Simulation summary

Crystal, Symmetry, System, Method, Remark, Result
CuAl₂, "I4/mcm, tetragonal", Fe substituting for Al, optB86b-vdW on r²SCAN geometries, not checked against measurements, "Fe impurity formation energy, referenced to bulk Fe and bulk Al 0.93 eV"
TiC, Fm-3m, "Si on C's site, rich limits set by the pure elements or spontaneous vacancies, ignoring other compounds", PBEsol on r²SCAN geometries, not checked against measurements, heat of solution of bulk silicon at the Ti-rich limit 2.45 eV; heat of solution of bulk silicon at the C-rich limit 3.12 eV
WN, "Pm3̄m, cubic", Ru substituting for W, r²SCAN, not checked against measurements, "Ru impurity formation energy, referenced to bulk Ru and bulk W 1.39 eV"
TiAlN₂, "I4₁/amd, tetragonal", "Si substituting for N, chemically ordered alloy", r²SCAN, not checked against measurements, "Si impurity formation energy, referenced to bulk Si and N₂ 8.78 eV"
an extra Li atom in amorphous TiO2, -, "charge +1, Fermi level at mid-gap, mean over cells' lowest sites", DD-PBE0 on r²SCAN geometries, not checked against measurements; a learned potential made the glass, insertion energy relative to an isolated Li atom -5.27 eV
TaC, "Fm3̄m, cubic", "B trapped at a vacancy of Ta, B coordinated by 3 C, vacancy formation energy included, B from B₂H₆ releasing H₂, removed Ta referenced to elemental Ta", r²SCAN, not checked against measurements, E_sol (no ZPE) 4.27 eV; heat of solution with zero-point correction 3.95 eV
an extra K atom in organosilicate glass (SiCOH) with two methyl groups to three Si, -, "charge +1, Fermi level at mid-gap, mean over cells' lowest sites", r²SCAN, not checked against measurements; the glass is a bond-switching model, E_sol (ref. bulk K) -1.98 eV; insertion energy relative to an isolated K atom -2.83 eV
additional cadmium atom in the amorphous Al₂O₃ matrix, -, "charge state q = +2, electron chemical potential at midgap, average over the cells' most stable sites", r²SCAN, not checked against measurements; a learned potential made the glass, E_sol (ref. bulk Cd) 1.29 eV; insertion energy relative to an isolated Cd atom 0.22 eV